[DFT-PBEsol] interstitial H in a stack of orthorhombic Hf0.5Zr0.5O2 between TiN(111) electrodes with 5.6 more O per nm², depth in electrode 2.6 Å (from interface 1), sheet density 6.3×10¹³ cm⁻² (remark: one site in one model; not checked against measurements): formation energy with E_F at the electrode Fermi level, relative to H₂ molecules = 1.92 eV
[DFT-HSE06] N-for-O substitution in the TaN(001)/a-HfO₂/TaN(001) stack (excess O: 4.8 nm⁻²), in amorphous HfO₂, 9.0 Å from the outermost electrode layer at interface 1, site with 3 Hf nearest neighbours, areal density 8.0×10¹³ cm⁻² (remark: one site in one model; not checked against measurements): defect formation energy at the electrode Fermi level, referenced to N₂ and O₂ molecules = 3.60 eV
[DFT-HSE06] Cl on O's site in a stack of amorphous HfO2 between TiN(001) electrodes with 5.2 more O per nm², 9.6 Å from the electrode's outer plane at interface 1, in the amorphous HfO2, at a site bonded to 4 Hf, 8.6×10¹³ per cm² (remark: one site in one model; not checked against measurements): defect formation energy at the electrode Fermi level, referenced to Cl₂ and O₂ molecules = 4.08 eV
[LAK] O vacancy in an W(110)-electrode stack of amorphous Al₂O₃ holding 6.2 more O per nm², in amorphous Al₂O₃, 3.6 Å from the outermost electrode layer at interface 2, site with 3 Al nearest neighbours, areal density 8.8×10¹³ cm⁻² (remark: one site in one model; only metastable here; not checked against measurements): formation energy with E_F at the electrode Fermi level, relative to O₂ molecules = 6.92 eV, ΔE_scav for O from this site to an interstitial position in the bulk-like part of the electrode (< 0 favourable) = 7.70 eV, O transfer energy from this site to the nearer interface (negative = favourable) = 2.94 eV
[LAK] interstitial N in a stack of monoclinic HfO₂(010) sandwiched between Pt(111) electrodes, interface #1, 1.2 Å from the electrode's outermost atomic layer, 9.4×10¹³/cm² (remark: one site in one model; run without spin; not checked against measurements): formation energy with E_F at the electrode Fermi level, relative to N₂ molecules = 0.58 eV
[LAK] N site occupied by O in a stack of amorphous ZrO₂ between two TiN(001) contacts, depth in electrode 4.2 Å (from interface 1), coordination 6 Ti, sheet density 8.6×10¹³ cm⁻² (remark: one site in one model; not checked against measurements): defect formation energy at the electrode Fermi level, referenced to O₂ and N₂ molecules = -1.80 eV
[LAK] V_O in Ru(0001)/a-HfO₂/Ru(0001), in amorphous HfO₂, 7.5 Å from the outermost electrode layer at interface 1, site with 3 Hf nearest neighbours, areal density 10.5×10¹³ cm⁻² (remark: one site in one model; the defect moves or rebonds away from this site; includes a wider rearrangement of the stack; a lone defect's would differ; far spins add noise; not checked against measurements): formation energy with E_F at the electrode Fermi level, relative to O₂ molecules = 3.38 eV, ΔE_scav for O from this site to an interstitial position in the bulk-like part of the electrode (< 0 favourable) = 4.47 eV, O transfer energy from this site to the nearer interface (negative = favourable) = -0.09 eV
[DFT-PBEsol] N on O's site in a stack of amorphous Al2O3 between TiN(001) electrodes with 5.2 more O per nm², 1.9 Å from the electrode's outer plane at interface 1, at a site bonded to 2 Al + 1 Ti, 8.6×10¹³ per cm² (remark: one site in one model; not checked against measurements): defect formation energy at the electrode Fermi level, referenced to N₂ and O₂ molecules = 3.74 eV
[DFT-HSE06] O vacancy in a stack of orthorhombic Hf0.5Zr0.5O2 between W(001) electrodes, site coordinated to 2 Hf and 1 W, 2.0 Å from the electrode's surface plane at interface 1, 7.5×10¹³ cm⁻² (remark: one site in one model; not checked against measurements): formation energy with E_F at the electrode Fermi level, relative to O₂ molecules = 5.62 eV, ΔE_scav for O from this site to an interstitial position in the bulk-like part of the electrode (< 0 favourable) = 5.67 eV, O transfer energy from this site to the nearer interface (negative = favourable) = 0.95 eV
[LAK] N interstitial in an electrode/dielectric/electrode stack of (001)-oriented monoclinic HfO₂ between Ti₃AlC(001), in the outermost atomic layer of the electrode at interface 1, areal density 7.5×10¹³ cm⁻² (remark: one site in one model; not checked against measurements): formation energy with E_F at the electrode Fermi level, relative to N₂ molecules = -2.45 eV
[DFT-PBEsol] Ti-substituted Si site in an a-SiO₂ stack with TiN(001) electrodes on both sides and 1.7 more O per square nanometre, site coordinated to 1 N and 3 O, 2.1 Å from the electrode's surface plane at interface 1, 8.6×10¹³ cm⁻² (remark: one site in one model; not checked against measurements): formation energy at the electrode's Fermi level (against hcp Ti and Si) = -1.45 eV
[DFT-PBEsol] H on O's site in a stack of amorphous Al₂O₃ between Mo(110) electrodes with 6.2 more O per nm², site coordinated to 1 Al and 3 Mo, 1.0 Å from the electrode's surface plane at interface 1, 8.9×10¹³ cm⁻² (remark: one site in one model; not checked against measurements): defect formation energy at the electrode Fermi level, referenced to H₂ and O₂ molecules = 3.24 eV